1. initially bare β-Si3N4(10-10), after adsorbing 6.0 H per nm², 1.32 nm² cell: r²SCAN+rVV10 (remark: a rebuilt layer, which a real surface needn't reach) nbb,broken per simulation cell 3